According to PBEsol ΔSCF on r2SCAN+rVV10 geometries, a surface Ru atom (bonded to H, 6 Al and 4 Ru; level with the adsorbate-free surface's top heavy atom) beside intact adsorbed HfCp(NMe2)3 on bare RuAl(110) surface (1.00 nm⁻² coverage) (remark: its lab check passed, but had no case like this; partly dissociated, with a bond stretched by over 18%; at best metastable, as a reacted form is lower) has a ruthenium 3d5/2 core-electron binding energy shift (ΔCEBE) from the same level in the substrate of -0.13 eV. According to r2SCAN ΔSCF on r2SCAN+rVV10 geometries, a Ru atom (in C8H10O2Ru; bonded to 6 C, and to 2 Mo of the surface) of reacted tricarbonyl(2,3-dimethylbutadiene)ruthenium (split into C8H10O2Ru (on Mo) and CO (on Mo)) on pristine Mo(110) (0.89 nm⁻² coverage) (remark: not checked against measurements; other products may be lower; less sure for a transition metal in a compound) has a core-level Ru 3d5/2 binding-energy shift (relative to Ru bonded to 7 C in gaseous Ru(dmbd)(CO)3, after adding the adsorbate-free surface's work function) of -2.36 eV, an initial-state part of the Ru 3d5/2 shift (relative to Ru bonded to 7 C in gaseous Ru(dmbd)(CO)3, after adding the adsorbate-free surface's work function) of 0.24 eV and a final-state (screening) part of the Ru 3d5/2 shift (relative to Ru bonded to 7 C in gaseous Ru(dmbd)(CO)3, after adding the adsorbate-free surface's work function) of -2.60 eV. At the PBEsol ΔSCF on r2SCAN+rVV10 geometries level, a Ru atom (bonded to 7 C, and to 3 W of the surface) of intact adsorbed (2,4-dimethylpentadienyl)(ethylcyclopentadienyl)ruthenium on pristine W(110) (0.88 nm⁻² coverage) (remark: not checked against measurements; partly dissociated, with a bond stretched by over 18%; less sure for a transition metal in a compound) shows a core-level Ru 3d5/2 binding-energy shift (relative to Ru bonded to 10 C in gaseous Ru(EtCp)(dmpd), after adding the adsorbate-free surface's work function) of -0.61 eV. At the HSE06 ΔSCF on r2SCAN+rVV10 geometries level, a Ru atom (in C7H9Ru; bonded to 5 C, and to 3 O and Hf of the surface) of the adsorbed product of the step O-H* + Ru(EtCp)(dmpd) → O-Ru(EtCp)* + Hdmpd (dmpd = 2,4-dimethylpentadienyl) on hydroxylated monoclinic HfO2(-111) surface (2.3 terminal OH/nm², 2.3 bridging OH/nm²) (0.76 nm⁻² coverage) (remark: not checked against measurements; the product may have lower forms; less sure for a transition metal in a compound) shows a core-level Ru 3d5/2 binding-energy shift (relative to Ru bonded to 10 C in gaseous Ru(EtCp)(dmpd)) of 0.30 eV.